Simulation summary

hcp cobalt, substitutional cadmium impurity (CdCo); RPBE (remark: this method missed its lab check); algebraically smallest eigenvalue of Pij, the elastic dipole tensor (positive if the crystal expands): 10.5 eV; P2, elastic dipole tensor eigenvalue with P1 ≤ P2 ≤ P3 (positive for expansion): 10.5 eV; largest eigenvalue of the defect force-dipole tensor (positive when the defect expands the lattice): 11.0 eV
4H-silicon carbide, hydrogen in an interstitial position neighboring substitutional boron on the carbon site (H(i)–B(C)), lowest-energy configuration for each charge state; DD-r2SCAN (remark: not checked against measurements); lowest principal elastic dipole moment at charge 0 (positive sign: defect expands the lattice): 5.7 eV; middle principal value of the elastic dipole tensor Pij at q = 0 (positive = expands the crystal): 10.5 eV; largest principal value of the elastic dipole tensor in charge state 0 (positive for lattice expansion): 11.5 eV
monoclinic HfO2 [P21/c], P on O's site, in its lowest form at each charge; DFT-HSE06 (remark: not checked against measurements); P_min (q = -1, EF at VBM), lowest principal value of the elastic dipole tensor Pij (P > 0 for expansion): -4.1 eV; intermediate principal value of the force dipole tensor (elastic dipole, positive for dilation of the crystal) in the -1 charge state, EF at the valence band top: 11.4 eV; elastic dipole tensor, max. principal value (q = -1, EF at VBM, > 0 for expansion): 26.0 eV
theta-CuAl2 [I4/mcm], Re on Cu's site; DFT-r2SCAN (remark: not checked against measurements); algebraically smallest eigenvalue of Pij, the elastic dipole tensor (positive if the crystal expands): 4.1 eV; P2, elastic dipole tensor eigenvalue with P1 ≤ P2 ≤ P3 (positive for expansion): 5.5 eV; largest eigenvalue of the defect force-dipole tensor (positive when the defect expands the lattice): 5.5 eV